[HSE] MgO (space group Fm-3m), Os on Mg's site, charge +1, spin 1/2, about D4h symmetry: total magnesium spin population = 0.01 electrons, total oxygen spin population = 0.21 electrons, total osmium spin population = 0.78 electrons